First-principles data

monoclinic BeAlSiPN2 (Cc) by GGA-PBEsol → compression modulus 162 GPa